Computed values

Crystal & Space group & Functional & Reflectivity (450 nm) [%] & Reflectivity (550 nm) [%] & Reflectivity (633 nm) [%] & Reflectivity (650 nm) [%] \\
\hline
IrRh$_2$CoLa$_6$ & R3 & r²SCAN & 50 & 50 & 51 & 52 \\
La2Pt3Al4Sn & P-4m2 & r²SCAN & 51 & 48 & 55 & 56 \\
MgB & R$\bar{3}$m & r²SCAN & 64 & 65 & 68 & 69 \\
AgNi$_2$MnN & P4/mmm & r²SCAN & 42 & 46 & 55 & 54 \\
ZnNi$_6$MgN$_2$ & Fm$\bar{3}$m & r²SCAN & 42 & 33 & 45 & 46 \\
AlBa$_2$Si & Amm2 & r²SCAN & 44 & 39 & 39 & 40 \\
Ga$_9$Ir$_2$Sr$_3$ & Immm & r²SCAN & 49 & 52 & 54 & 54 \\
AlIrTa & I4mm & r²SCAN & 46 & 49 & 49 & 48 \\